the reaction SiCl3CH2CHCH2* → CH2CHCH2* + SiCl3* on Si-terminated CoSi2(111); harmonic transition-state theory on rev-vdW-DF2 (remark: this method missed its lab check on barriers); log10 of the forward rate coefficient in s⁻¹ at 200 °C -1.4; log10 of the forward rate coefficient in s⁻¹ at 300 °C 1.3; log10 of the forward rate coefficient in s⁻¹ at 400 °C 3.1; base-10 logarithm of the per-site reverse rate constant in s⁻¹ at 300 °C and unit coverages -6.3; reactive sticking coefficient at 300 °C (log10) -12.5
the reaction CH2CHCHCCH2* → CH2CCHCCH2* + H* on Mo(111); harmonic transition-state theory on rev-vdW-DF2 (remark: this method missed its lab check on barriers); log10 of the forward rate coefficient in s⁻¹ at 200 °C 9.5; log10 of the forward rate coefficient in s⁻¹ at 300 °C 10.2; log10 of the forward rate coefficient in s⁻¹ at 400 °C 10.6; base-10 logarithm of the per-site reverse rate constant in s⁻¹ at 300 °C and unit coverages 7.1; reactive sticking coefficient at 300 °C (log10) 0.0
the reaction CH3C(O)2CHC(CH3)O* → CH3C(CH)O* + CH3C(O)O* on Ir(211); harmonic transition-state theory on rev-vdW-DF2 (remark: this method missed its lab check on barriers); log10 of the forward rate coefficient in s⁻¹ at 200 °C 10.4; log10 of the forward rate coefficient in s⁻¹ at 300 °C 10.9; log10 of the forward rate coefficient in s⁻¹ at 400 °C 11.3; base-10 logarithm of the per-site reverse rate constant in s⁻¹ at 300 °C and unit coverages -6.2
splitting of surface-bound CH3NH into surface-bound CH2NH and one hydrogen adatom on the silicon/titanium-terminated (131) face of C54 TiSi2 (a-axis shortest, c-axis longest); harmonic transition-state theory on rev-vdW-DF2 (remark: this method missed its lab check on barriers; the barrier may be too low, as DFT didn't follow the whole path); log10 of the forward rate coefficient in s⁻¹ at 200 °C 3.3; log10 of the forward rate coefficient in s⁻¹ at 300 °C 4.9; log10 of the forward rate coefficient in s⁻¹ at 400 °C 6.0; base-10 logarithm of the per-site reverse rate constant in s⁻¹ at 300 °C and unit coverages 6.0
decomposition of adsorbed SiH3Cl to adsorbed SiH2Cl and adsorbed H on silicon-terminated tetragonal MoSi2(112) with 16.9 extra silicon atoms preadsorbed per square nanometer, in-plane cell area 1.24 nm²; harmonic transition-state theory on rev-vdW-DF2 (remark: this method missed its lab check on clean surfaces' barriers; the surface itself rearranges; the layer rearranges into a lower form than its reference; the layer has a lower arrangement that the search missed; counts from the reactant's rearranged layer); log10 of the forward rate coefficient in s⁻¹ at 200 °C 8.7; log10 of the forward rate coefficient in s⁻¹ at 300 °C 9.2; log10 of the forward rate coefficient in s⁻¹ at 400 °C 9.6; base-10 logarithm of the per-site reverse rate constant in s⁻¹ at 300 °C and unit coverages -1.0
transfer of one fluorine atom from adsorbed Mo(NH)F3 to the Mo/N-terminated β-Mo2N(001) surface to leave adsorbed Mo(NH)F2; harmonic transition-state theory on r²SCAN+rVV10//rev-vdW-DF2 (remark: the same calculation in rev-vdW-DF2 missed its lab check on barriers); log10 of the forward rate coefficient in s⁻¹ at 200 °C 1.7; log10 of the forward rate coefficient in s⁻¹ at 300 °C 3.8; log10 of the forward rate coefficient in s⁻¹ at 400 °C 5.3; base-10 logarithm of the per-site reverse rate constant in s⁻¹ at 300 °C and unit coverages 7.2
Ti(C2H5)Br3* dissociation to TiBr3* + C2H5* on Al3Ti(110)-Al; harmonic transition-state theory on r²SCAN+rVV10//rev-vdW-DF2 (remark: the same calculation in rev-vdW-DF2 missed its lab check on barriers); log10 of the forward rate coefficient in s⁻¹ at 200 °C 9.2; log10 of the forward rate coefficient in s⁻¹ at 300 °C 10.0; log10 of the forward rate coefficient in s⁻¹ at 400 °C 10.6
EtCp + O → cyclo[C(CHCH3)CHCHCHCH] + OH (all species adsorbed on Ru(10-11)); harmonic transition-state theory on r²SCAN+rVV10//rev-vdW-DF2 (remark: the same calculation in rev-vdW-DF2 missed its lab check on barriers); log10 of the forward rate constant in s⁻¹ at 200 °C, per site at unit coverages 0.5; log10 of the forward rate constant in s⁻¹ at 300 °C, per site at unit coverages 2.7; log10 of the forward rate constant in s⁻¹ at 400 °C, per site at unit coverages 4.3; base-10 logarithm of the per-site reverse rate constant in s⁻¹ at 300 °C and unit coverages 1.4
the reaction Rh(acac)3* + H* → Rh(acac)2* + Hacac* on Si-terminated MnP-type RhSi(011) (axes b < a < c), Hacac: acetylacetone (enol), acac: acetylacetonate; harmonic transition-state theory on RPBE//rev-vdW-DF2 (remark: the path may rise further; only an estimate, as no saddle converged); log10 of the forward rate constant in s⁻¹ at 200 °C, per site at unit coverages 3.7; log10 of the forward rate constant in s⁻¹ at 300 °C, per site at unit coverages 5.6; log10 of the forward rate constant in s⁻¹ at 400 °C, per site at unit coverages 6.9; base-10 logarithm of the per-site reverse rate constant in s⁻¹ at 300 °C and unit coverages -18.2
reaction Ru(EtCp)* → Ru(cyclo[C(CHCH3)CHCHCHCH])* + H* on Ru/Si-terminated CsCl-type RuSi(110); harmonic transition-state theory on RPBE//rev-vdW-DF2; log10 of the forward rate coefficient in s⁻¹ at 200 °C 0.7; log10 of the forward rate coefficient in s⁻¹ at 300 °C 2.8; log10 of the forward rate coefficient in s⁻¹ at 400 °C 4.3; base-10 logarithm of the per-site reverse rate constant in s⁻¹ at 300 °C and unit coverages 10.2
reaction HfCl* + H* → Hf* + HCl* on Si-terminated HfSi(210) (axes b < c < a); harmonic transition-state theory on RPBE//rev-vdW-DF2 (remark: freeing the products takes more than this barrier; no saddle, and the path may rise further; a reactant or product has no intact minimum); log10 of the forward rate constant in s⁻¹ at 200 °C, per site at unit coverages -11.7; log10 of the forward rate constant in s⁻¹ at 300 °C, per site at unit coverages -7.2; log10 of the forward rate constant in s⁻¹ at 400 °C, per site at unit coverages -3.9
elementary step CHNH2* → NH2* + CH* on NiSi(111) with mixed Ni/Si termination; harmonic transition-state theory on rev-vdW-DF2 (remark: this method missed its lab check on barriers); log10 of the forward rate coefficient in s⁻¹ at 200 °C 6.9; log10 of the forward rate coefficient in s⁻¹ at 300 °C 8.1; log10 of the forward rate coefficient in s⁻¹ at 400 °C 9.0; base-10 logarithm of the per-site reverse rate constant in s⁻¹ at 300 °C and unit coverages 1.0
the reaction PF* → F* + P* on Si-terminated Mo3Si(110); harmonic transition-state theory on rev-vdW-DF2 (remark: this method missed its lab check on barriers); log10 of the forward rate coefficient in s⁻¹ at 200 °C 12.6; log10 of the forward rate coefficient in s⁻¹ at 300 °C 12.7; log10 of the forward rate coefficient in s⁻¹ at 400 °C 12.7; base-10 logarithm of the per-site reverse rate constant in s⁻¹ at 300 °C and unit coverages 0.8
reaction TiCl4* + Si* → TiCl3* + SiCl* on Si-terminated TiSi(210) (axes b < c < a); harmonic transition-state theory on optB88-vdW//rev-vdW-DF2 (remark: the same calculation in rev-vdW-DF2 missed its lab check on barriers; a lower minimum lies just before the saddle); log10 of the forward rate constant in s⁻¹ at 200 °C, per site at unit coverages 3.1; log10 of the forward rate constant in s⁻¹ at 300 °C, per site at unit coverages 4.7; log10 of the forward rate constant in s⁻¹ at 400 °C, per site at unit coverages 5.8
reaction Ti(NH3)CpCl2* → TiCpCl2* + NH3* on N/Ti-terminated TiN(100); harmonic transition-state theory on RPBE//rev-vdW-DF2; log10 of the forward rate coefficient in s⁻¹ at 200 °C 12.4; log10 of the forward rate coefficient in s⁻¹ at 300 °C 12.5; log10 of the forward rate coefficient in s⁻¹ at 400 °C 12.5; base-10 logarithm of the per-site reverse rate constant in s⁻¹ at 300 °C and unit coverages 3.4
reaction Ni(tmeda)Cl2* + Si* → Ni(tmeda)Cl* + SiCl* on Ni-terminated δ-Ni2Si(100) (axes b < a < c), tmeda: tetramethylethylenediamine; harmonic transition-state theory on optB88-vdW//rev-vdW-DF2 (remark: the same calculation in rev-vdW-DF2 missed its lab check on barriers; the surface itself rearranges); log10 of the forward rate constant in s⁻¹ at 200 °C, per site at unit coverages 5.0; log10 of the forward rate constant in s⁻¹ at 300 °C, per site at unit coverages 6.5; log10 of the forward rate constant in s⁻¹ at 400 °C, per site at unit coverages 7.5; base-10 logarithm of the per-site reverse rate constant in s⁻¹ at 300 °C and unit coverages -3.4
the reaction AlHI* → AlH* + I* on Al-terminated θ-CuAl2(001); harmonic transition-state theory on r²SCAN+rVV10//rev-vdW-DF2 (remark: the same calculation in rev-vdW-DF2 missed its lab check on barriers); log10 of the forward rate coefficient in s⁻¹ at 200 °C 9.4; log10 of the forward rate coefficient in s⁻¹ at 300 °C 9.9; log10 of the forward rate coefficient in s⁻¹ at 400 °C 10.3; base-10 logarithm of the per-site reverse rate constant in s⁻¹ at 300 °C and unit coverages 8.8
bond-breaking step that turns adsorbed CH2NH into adsorbed CH2N plus hydrogen adatom on Al/Sc-terminated Al3Sc(111); harmonic transition-state theory on optB88-vdW//rev-vdW-DF2 (remark: the same calculation in rev-vdW-DF2 missed its lab check on barriers); log10 of the forward rate coefficient in s⁻¹ at 200 °C 0.0; log10 of the forward rate coefficient in s⁻¹ at 300 °C 2.4; log10 of the forward rate coefficient in s⁻¹ at 400 °C 4.0; base-10 logarithm of the per-site reverse rate constant in s⁻¹ at 300 °C and unit coverages 0.7; reactive sticking coefficient at 300 °C (log10) 0.0
surface reaction Co(C2H5)Cl_ads → CoCl_ads + C2H5_ads over Co(0001); harmonic transition-state theory on optB88-vdW//rev-vdW-DF2 (remark: the same calculation in rev-vdW-DF2 missed its lab check on barriers); log10 of the forward rate coefficient in s⁻¹ at 200 °C 7.6; log10 of the forward rate coefficient in s⁻¹ at 300 °C 8.6; log10 of the forward rate coefficient in s⁻¹ at 400 °C 9.2; base-10 logarithm of the per-site reverse rate constant in s⁻¹ at 300 °C and unit coverages 10.6
bond scission of adsorbed CH2CH that gives CH2* and CH* on Si-terminated WSi2(112) with the tetragonal crystal structure; harmonic transition-state theory on RPBE//rev-vdW-DF2 (remark: the surface itself rearranges); log10 of the forward rate coefficient in s⁻¹ at 200 °C 4.1; log10 of the forward rate coefficient in s⁻¹ at 300 °C 5.7; log10 of the forward rate coefficient in s⁻¹ at 400 °C 6.8; base-10 logarithm of the per-site reverse rate constant in s⁻¹ at 300 °C and unit coverages 2.9
HCOOH* → HCOO* + H* on Rh(111) precovered with 4.0 CH3C/nm², in-plane cell area 1.01 nm²; harmonic transition-state theory on rev-vdW-DF2 (remark: this method missed its lab check on clean surfaces' barriers); log10 of the forward rate coefficient in s⁻¹ at 200 °C 12.1; log10 of the forward rate coefficient in s⁻¹ at 300 °C 12.2; log10 of the forward rate coefficient in s⁻¹ at 400 °C 12.4; base-10 logarithm of the per-site reverse rate constant in s⁻¹ at 300 °C and unit coverages 6.4
fragmentation of SiH2OCH(CH2N(CH3)2)(CH3) adsorbed on Ni(111) into the surface species SiH2 and 1-(dimethylamino)propan-2-olate, dmap: 1-dimethylamino-2-propoxide; harmonic transition-state theory on rev-vdW-DF2 (remark: this method missed its lab check on barriers); log10 of the forward rate coefficient in s⁻¹ at 200 °C 3.8; log10 of the forward rate coefficient in s⁻¹ at 300 °C 5.4; log10 of the forward rate coefficient in s⁻¹ at 400 °C 6.6; base-10 logarithm of the per-site reverse rate constant in s⁻¹ at 300 °C and unit coverages 6.6
elementary step acac* + CH3OH* -> Hacac* + CH3O* on the Pt(111) surface, Hacac: acetylacetone (enol), acac: acetylacetonate; harmonic transition-state theory on optB88-vdW//rev-vdW-DF2 (remark: the same calculation in rev-vdW-DF2 missed its lab check on barriers); log10 of the forward rate constant in s⁻¹ at 200 °C, per site at unit coverages 9.2; log10 of the forward rate constant in s⁻¹ at 300 °C, per site at unit coverages 9.7; log10 of the forward rate constant in s⁻¹ at 400 °C, per site at unit coverages 10.0; base-10 logarithm of the per-site reverse rate constant in s⁻¹ at 300 °C and unit coverages 13.1
CH2NCHC(CH2)O* + O* → CH2C(O)CHNCH* + OH* on Cu(111); harmonic transition-state theory on r²SCAN+rVV10//rev-vdW-DF2 (remark: the same calculation in rev-vdW-DF2 missed its lab check on barriers); log10 of the forward rate constant in s⁻¹ at 200 °C, per site at unit coverages 3.0; log10 of the forward rate constant in s⁻¹ at 300 °C, per site at unit coverages 4.7; log10 of the forward rate constant in s⁻¹ at 400 °C, per site at unit coverages 6.0; base-10 logarithm of the per-site reverse rate constant in s⁻¹ at 300 °C and unit coverages 5.5